Computed values

We ran HSE on Cd2Ru in I4/mcm (lattice fixed to that of RuSn2) and found that its average DOS within approximately ±0.4 eV of the Fermi level is 0.496 states/eV per atom and its max. Γ phonon freq. (computed cell) is 247.2 cm^-1. When CaTa2O6 in C2/m is calculated with GGA-PBEsol, the electron effective mass m* is 1.18 m₀. When MoHf5 in Cmmm is calculated with r²SCAN, the average volume per atom is 21.1 Å³ per atom. When VAu3Se4 in P-43m (under biaxial strain of -0.75% in the (110) plane) is calculated with HSE, the calculated smallest direct gap is 1.560 eV, the ΔE vs. the undeformed cell is 0.546 meV atom⁻¹ and the half-trace of the in-plane stress tensor (compression negative) is -0.419 GPa. We ran HSE on HfCu2Rb2S4 in C222 (uniaxial strain ε = +1.5% along [001]) and found that its average volume per atom is 25.2 Å³ per atom. When Pd2CoSi6 in P-3m1 is calculated with PET-OMat-S (machine-learned potential) (remark: doubtful: it relaxed to a cell whose proportions differ from the given one's by over 8%), the B0 is 134 GPa. When CaSrNI in P6_3mc is calculated with PET-OMAD-S (machine-learned potential) (remark: without LO-TO splitting), the maximum zone-center phonon frequency (no LO-TO splitting) is 438 cm^-1. We ran GGA-PBEsol on Ba2HgS2Br2 in C2/m (remark: doubtful) and found that its hole effective mass (harmonic mean over directions) is 1.574 m₀.